First-principles data

crystal	space group	system	functional	remark	result
(101) NbV4Pt5 surface	P4/mmm, No. 123	10.7 Å thick film	r2SCAN+SOC	doubtful: the cells may differ in a second way, such as a distortion that only some of them made, so their differences needn't come from the stated change	electronic DOS in a window of about ±0.2 eV centered on the Fermi energy 0.925 states/eV per atom
(11-20) IrAg2CuAl4 surface	P3m1, No. 156	4.2 Å thick film	HSE06	-	electronic DOS in a window of about ±0.2 eV centered on the Fermi energy 0.409 states/eV per atom
(100) TiNb2Ge2 surface	P4/mbm, No. 127	6.7 Å thick film	PBEsol	-	electronic DOS in a window of about ±0.2 eV centered on the Fermi energy 1.137 states/eV per atom
(100) NbRh8 surface	I4/mmm, No. 139	8.1 Å thick film	PBEsol	-	electronic DOS in a window of about ±0.2 eV centered on the Fermi energy 1.315 states/eV per atom
Ti4In3	-	(0001) surface slab, approximately 12 Å in thickness, {0001}-oriented with respect to the parent hexagonal axes	r2SCAN	-	electronic DOS in a window of about ±0.2 eV centered on the Fermi energy 1.159 states/eV per atom
(100) orthorhombic lanthanum vanadium trioxide surface	-	11.0 Å thick film	EV93	not the ground state	electronic DOS in a window of about ±0.2 eV centered on the Fermi energy 0.518 states/eV per atom; spin polarization near the Fermi level 100 %; maximum local spin moment 1.785 μB
(110) EuHg surface	Pm-3m, No. 221	13.4 Å thick film	PBEsol	doubtful	electronic DOS in a window of about ±0.2 eV centered on the Fermi energy 1.495 states/eV per atom
(100) Pt4CuSn surface	C2/m, No. 12	8.8 Å thick film	HSE06	-	electronic DOS in a window of about ±0.2 eV centered on the Fermi energy 0.387 states/eV per atom
Rh2Pd3	-	(0001) surface slab, roughly 11 Å in thickness, a {111} face of the cubic parent, outermost rhodium substituted with ruthenium	HISS	-	electronic DOS in a window of about ±0.2 eV centered on the Fermi energy 0.843 states/eV per atom
(100) Ta2RuPt surface	I4/mmm, No. 139	4.0 Å thick film	PBEsol	-	electronic DOS in a window of about ±0.2 eV centered on the Fermi energy 1.141 states/eV per atom
(010) Ca2Pt2GaSn3 surface	Cm, No. 8	6.6 Å thick film	r2SCAN	-	electronic DOS in a window of about ±0.2 eV centered on the Fermi energy 0.463 states/eV per atom
VPt4Pd2	C2/m	(110) surface, 7.0 Å film	HSE06	-	electronic DOS in a window of about ±0.2 eV centered on the Fermi energy 0.373 states/eV per atom
Sr2ZnGeN	P21/m	-	HSE06	-	electronic DOS in a window of about ±0.2 eV centered on the Fermi energy 0.429 states/eV per atom
(10-11) Hf5N4 surface	R-3m, No. 166	5.5 Å thick film	PBEsol	doubtful: the cells may differ in a second way, such as a distortion that only some of them made, so their differences needn't come from the stated change	electronic DOS in a window of about ±0.2 eV centered on the Fermi energy 0.660 states/eV per atom
In (indium metal)	P4_132, No. 213	(001) surface plane, 6.0 Å thick film	r2SCAN	doubtful	electronic DOS in a window of about ±0.2 eV centered on the Fermi energy 0.405 states/eV per atom
(111) Y2FeGa6 surface	Fm-3m, No. 225	14.8 Å thick film	PBEsol	-	electronic DOS in a window of about ±0.2 eV centered on the Fermi energy 0.483 states/eV per atom; spin polarization near the Fermi level -22.40 %; maximum local spin moment 1.909 μB
(0001) Nb3Se4 surface	P6_3/m, No. 176	6.9 Å thick film	PBEsol	-	electronic DOS in a window of about ±0.2 eV centered on the Fermi energy 0.649 states/eV per atom
(001) Ti8In surface	I4/mmm, No. 139	5.9 Å thick film	SG4	-	electronic DOS in a window of about ±0.2 eV centered on the Fermi energy 1.301 states/eV per atom
ScZr4Ru5	P4/mmm	(110) surface, 9.1 Å film	MS-PBEl	-	electronic DOS in a window of about ±0.2 eV centered on the Fermi energy 0.861 states/eV per atom
SrMgCu2Ga2	P-3m1	-	r2SCAN	-	electronic DOS in a window of about ±0.2 eV centered on the Fermi energy 0.345 states/eV per atom
(010) La3Rh4Ga2 surface	C2/m, No. 12	8.4 Å thick film	SOGGA	-	electronic DOS in a window of about ±0.2 eV centered on the Fermi energy 0.710 states/eV per atom
Y2AuSi2	P4/mbm	(100) surface, 10.2 Å film	r2SCAN	-	electronic DOS in a window of about ±0.2 eV centered on the Fermi energy 0.485 states/eV per atom
(10-10) ScZnIn surface	P-62m, No. 189	13.1 Å thick film	PBEsol	-	electronic DOS in a window of about ±0.2 eV centered on the Fermi energy 0.742 states/eV per atom
Sc3RhGaAl2Sn2	-	(010) surface slab, ~12 Å thick ({10-10} of the parent hexagonal lattice), outermost Sc replaced by Zr	HSE06	-	electronic DOS in a window of about ±0.2 eV centered on the Fermi energy 0.193 states/eV per atom
BaGa5	P6/mmm	-	r2SCAN+SOC	-	electronic DOS in a window of about ±0.2 eV centered on the Fermi energy 0.447 states/eV per atom
(110) MgHf3N surface	Cmcm, No. 63	9.4 Å thick film	BEEF-vdW	-	electronic DOS in a window of about ±0.2 eV centered on the Fermi energy 0.976 states/eV per atom
MgYAuAg	-	(110) film, about 7 Å thick, with Cu for the outermost Ag	PBEsol	-	electronic DOS in a window of about ±0.2 eV centered on the Fermi energy 0.600 states/eV per atom
Pd2Ni3	R-3m	(10-11) surface, 4.5 Å film	r2SCAN	-	electronic DOS in a window of about ±0.2 eV centered on the Fermi energy 1.167 states/eV per atom; spin polarization near the Fermi level -61.06 %; maximum local spin moment 0.990 μB
IrCuZnGa	-	(100) surface slab, approximately 10 Å thick, with Ag on the outermost Cu sites	HSE06	doubtful	electronic DOS in a window of about ±0.2 eV centered on the Fermi energy 0.257 states/eV per atom
(10-10) Ti3Co2Cu surface	P-3m1, No. 164	10.9 Å thick film	BEEF-vdW	-	electronic DOS in a window of about ±0.2 eV centered on the Fermi energy 1.169 states/eV per atom; spin polarization near the Fermi level 5.29 %; maximum local spin moment 0.338 μB
(100) AuSnSb2 surface	Cmmm, No. 65	8.8 Å thick film	HSE06	doubtful	electronic DOS in a window of about ±0.2 eV centered on the Fermi energy 0.571 states/eV per atom
Mo2CoB2	Immm	(100) surface, 7.9 Å film	LDA	doubtful: the cells may differ in a second way, such as a distortion that only some of them made, so their differences needn't come from the stated change	electronic DOS in a window of about ±0.2 eV centered on the Fermi energy 0.717 states/eV per atom